[HSE06 hybrid DFT] LuOH in R-3m: mean atomic volume = 11.8 Å³ per atom
[AM05] Ti3Hf2Si4 in P2_1/c, aluminum replacing silicon (AlSi) (next to 3 Hf, 1 Si and 5 Ti), 12.5% Al doping: density of states within about 0.4 eV of the Fermi energy = 0.667 states/eV per atom
[DFT-LDA] AsP5, neutral antisite phosphorus on the arsenic sublattice (PAs) in a sheet, 30-atom host supercell, As-rich regime (remark: doubtful: it includes the strain energy of another functional's geometry): formation energy E_f = -0.37 eV
[r²SCAN+D3(BJ)-ATM] Ga8PAs7 in R3, germanium replacing gallium (GeGa) (site 2 of 4), sublattice concentration 1/16: substitutional energy = 1.12 eV